DFT results

[r²SCAN+rVV10] Hf₀.₅Zr₀.₅O₂ (polar orthorhombic Pca2₁) doped with Ga on 6.25% of the cation sublattice and charge-balanced by vacancies on 1.56% of O sites, on a (111) polar-phase template at +1% epitaxial strain, in its own energetically favored orientation, one Hf₁₅Zr₁₅Ga₂O₆₃ quasirandom configuration: average Bader charge per Ga atom = 2.00 e, average Bader charge per Hf atom = 2.73 e, average Bader charge per Zr atom = 2.69 e, average Bader charge per O atom = -1.35 e
[r2SCAN] rutile germanium dioxide, As-for-Ge substitution (As_Ge), q = +1 (remark: such values missed their lab check): O 1s binding-energy shift from the defect-free crystal in the initial-state approximation (average of 4 atoms 1.8 Å from the defect center) = 0.85 eV, O 1s binding-energy shift from the defect-free crystal in the initial-state approximation (average of 2 atoms 1.9 Å from the defect center) = 0.75 eV, Ge 2p binding-energy shift from the defect-free crystal in the initial-state approximation (average of 2 atoms 2.9 Å from the defect center) = 0.45 eV, O 1s binding-energy shift from the defect-free crystal in the initial-state approximation (average of 4 atoms 3.3 Å from the defect center) = 0.29 eV, O 1s binding-energy shift from the defect-free crystal in the initial-state approximation (average of 3 atoms 3.4 Å from the defect center) = 0.33 eV
[B3LYP-D4/C-PCM] intermediate in the aqueous cleavage of the Si-H bond of SiH(SiH3)2-H (a cluster model of silicon) by F⁻ with NH4⁺, 3 further explicit waters, etchant at 1 mol/L, its parts already together, associative path; at this point: adduct: Si–H_LG distance (LG: leaving group) = 1.565 Å, Si–F bond distance (new bond) = 1.958 Å, angle of the new bond relative to the bond to the leaving group = 179 deg
[rev-vdW-DF2//r²SCAN+rVV10] tBuOH adsorbed on α-cristobalite SiO2(101) with 2.4 OSiMe3 and 2.4 OH per nm², coverage 0.61 per nm², intact (remark: not checked against measurements; distant slab atoms move, so it may depend on the cell's size; one of several forms of this termination): adsorption energy (negative if bound) = -0.55 eV
[PBE0-D3(BJ)/SMD//B3LYP-D4] the aqueous cleavage of the Si-O bond of SiH(SiH3)2-OH (a cluster model of silicon) by HF, 3 further explicit waters, etchant at 1 mol/L, associative path (remark: this method missed its lab check): Gibbs energy change ΔG for forming the prereaction complex from the separated reactants at 25 °C = 17.1 kJ/mol, Gibbs free energy change for forming the intermediate adduct from the separated reactants at 25 °C = 58.9 kJ/mol, G(product complex) − G(separated reactants) at 25 °C = 14.0 kJ/mol
[r²SCAN+rVV10] amorphous hydrogenated silicon carbide (a-SiC:H) containing 42 at.% hydrogen (Si₄₀C₄₄H₆₀ model), one H2O molecule, static geometry at the minimum-energy site of one simulation cell, centre 2.45 Å from the closest atom of the guest-free glass, closest contact H···H = 1.74 Å (remark: the glass is a bond-switching model): harmonic wavenumber ν̃ of the 7th highest guest mode in a rigid glass matrix = 220 cm^-1, harmonic wavenumber ν̃ of the 8th highest guest mode in a rigid glass matrix = 120 cm^-1, harmonic wavenumber ν̃ of the 9th highest guest mode in a rigid glass matrix = 110 cm^-1
[r²SCAN ΔSCF on HSE06 geometries] SiO2 on Si0.75Ge0.25(110) strained to Si, Si atom (bonded to 4 O at 1.57 to 1.74 Å; 2.4 Å from the defect's centre; 2.2 Å into the amorphous SiO2 from the interface) at interstitial H (charge +1; 3.0 Å into the amorphous SiO2 from the interface) in a stack (remark: atoms' shifts narrowly missed their lab check; one small model of the interface; the frozen core made Si's shifts 12% too large in test molecules; includes this model's interface dipole): ΔBE(Si 2p) vs. the interior average of defect-free Si₀.₇₅Ge₀.₂₅ = 4.88 eV
[optB88-vdW//rev-vdW-DF2] Cl-transfer step from adsorbed BHCl to the W(110) surface, BHCl* → BH* + Cl* (remark: not checked against measurements): reaction energy relative to isolated adsorbed species, without coadsorbate interactions = -0.80 eV
[transition-state theory on rev-vdW-DF2//r²SCAN+rVV10] hydroxylated monoclinic ZrO₂ (1̄11) surface with a bridging OH density of 4.5 nm⁻², reaction O-H* + Zr(NMe2)4 → O-Zr(NMe2)3* + HNMe2 (Zr(NMe2)4 = tetrakis(dimethylamido)zirconium) at a full inhibitor layer of bis(dimethylamino)dimethylsilane (bound by SiMe2(NMe2)2 + H* → SiC4H12N* + C2H7N; 2.3 per nm²), less one molecule per cell,, 10 Pa gas pressure, 1.33 nm² cell (remark: not checked against measurements; with estimated vibrations): Arrhenius activation energy of the reaction from the adsorbed state at 250 °C = 0.47 eV, log10(k/s⁻¹) from the adsorbed state at 250 °C = 8.6, log10(k_rev/s⁻¹) at 250 °C = 8.3, log10 of the reaction probability per impingement at T = 250 °C = -2.5
[r²SCAN with semicore states] amorphous In-Ga-Zn oxide (In:Ga:Zn = 1:3:2), O atom (bonded to 3 Ga at 1.81 to 1.88 Å), defect-free, quenched sample 3 (remark: such values missed their lab check; a learned potential made the glass): ¹⁷O NMR quadrupolar coupling parameter C_Q = 4.19 MHz
[rev-vdW-DF2] ZnI₂/Cu(111) adsorption system (remark: this method missed its lab check on binding energies; an adsorbate has partly split; close to its periodic image, so may depend on the cell's size; some starts fell apart, so it may be short-lived): Gibbs adsorption energy within the harmonic approximation at 200 °C and 10 Pa = -0.72 eV, Gibbs adsorption energy within the harmonic approximation at 300 °C and 10 Pa = -0.48 eV, Gibbs adsorption energy within the harmonic approximation at 400 °C and 10 Pa = -0.25 eV
[r²SCAN+rVV10] β-Si₃N₄(0001) with NH₂ and NH coverages of 6.0 and 6.0 nm⁻², band of the rock of CH3 bonded to Si (mixed with the antisymmetric Si-C stretch of CH3 bonded to Si; the 3rd highest in wavenumber of 3 such; one mode per cell) at the reacting site after the step N-H* + SiMe2(NMe2)2 → N-SiMe2(NMe2)* + HNMe2, 1.5 nm² supercell (remark: not checked against measurements; the product may have lower forms): infrared intensity per cell for polarization perpendicular to the surface = 0.0 km/mol
[HSE06-D3(BJ) on r²SCAN+rVV10 geometries] free-standing pristine monolayer 1T-PtSe2, in a periodic sheet of 48 atoms: calculated gap between the filled and empty levels at Γ = 1.93 eV
[TASK on r²SCAN geometries] substitutional Si_(1−x)Tl_x (Fd-3m, x = 3.12%, [Tl] = 1.5×10²¹ cm⁻³), periodic charge-neutral doping, pristine r2SCAN lattice constants, SOC not included (remark: the same calculation in HSE06 missed its lab check; the mass is rough, as the band is strongly mixed): optical m* for p-type carriers = 0.364 m₀, unscreened Drude plasma energy = 2.42 eV
[HSE06 (relaxed in HSE06) + transition-state theory with r²SCAN prefactors] V_O+2H complex in a-GaZnO (Ga:Zn = 1:2), site-averaged (remark: a learned potential made the glass; not checked against measurements): log10 of the lowest-barrier reaction rate (per second) from two H on metals to H₂ at 100 °C in charge state 0 = -6.7, log10 of the lowest-barrier reaction rate (per second) from two H on metals to H₂ at 250 °C in charge state 0 = -1.0, log10 of the lowest-barrier reaction rate (per second) from two H on metals to H₂ at 400 °C in charge state 0 = 2.1
[PBEsol on r²SCAN+rVV10 geometries] shorted PbZr₀.₅Ti₀.₅O₃ FeCAP (P4mm phase, (001) orientation) with SrO-terminated SrMoO₃(001) on both sides, 17 cation planes thick, ending in (Zr,Ti)O2, ordered alloy, cubic perovskite SrMoO3 strained to fit the film, abrupt single-domain model (remark: not checked against measurements; carriers spilled into the film in r2SCAN+rVV10, so barriers and fields reflect a pinned band edge, not the interface): out-of-plane E-field in the film (negative if depolarizing) = -4.7 MV/cm